[r2SCAN meta-GGA] AgAuHf2 (Pmma): enthalpy of formation = -0.37 eV per atom
[DFT (PBEsol)] BaLiSbICl5 (P1): enthalpy of formation = -1.59 eV per atom
[optB88-vdW] InAg7 (Fm-3m) (remark: doubtful: it includes the strain energy of another functional's geometry): enthalpy of formation = -0.01 eV per atom
[DFT (PBEsol)] CaSiF6 (R-3): enthalpy of formation = -3.49 eV per atom; vs lab value: CaSiF6 (tetragonal): formation enthalpy -2824 kJ/mol (298.15 K)
[r2SCAN+D3(BJ)] TaW2S2Se2Te2 (P3m1): enthalpy of formation = -0.55 eV per atom
[HSE06 hybrid DFT] rocksalt gallium(III) phosphide (Fm-3m) (remark: doubtful: it includes the strain energy of another functional's geometry): enthalpy of formation = 0.01 eV per atom; vs lab value: GaP (sphalerite, F-43m): formation enthalpy -0.529 eV/atom (298 K, dissociation pressure)
[r2SCAN+D3(BJ)] Ta2Pd3S8 (P-3m1): enthalpy of formation = -0.76 eV per atom
[MACE-MPA-0 (machine-learned potential)] InNi2Y2 (Immm): enthalpy of formation = -0.49 eV per atom
[r2SCAN meta-GGA] Ni5Pt2Co (I4/mmm): enthalpy of formation = -0.05 eV per atom
[DFT (PBEsol)] TaRbCs2OF5 (I4mm) (remark: doubtful: a missing or small moment may come from starting with too little spin, or none): enthalpy of formation = -2.78 eV per atom
[MS-PBEl] mercury(II) molybdate (P2/c) (remark: doubtful: it includes the strain energy of another functional's geometry): enthalpy of formation = -1.27 eV per atom
[TM] BiZnP (P3m1): enthalpy of formation = 0.10 eV per atom
[MACE-MPA-0 (machine-learned potential)] CdNi7 (Fm-3m): enthalpy of formation = 0.12 eV per atom
[DFT (PBEsol)] Ga2RuHf (Cmcm): enthalpy of formation = -0.45 eV per atom
[MS-B86bl] Cr3Ta3C2N4 (P3m1): enthalpy of formation = -0.39 eV per atom
[DFT (PBEsol)] NiTaGe (Imm2): enthalpy of formation = -0.44 eV per atom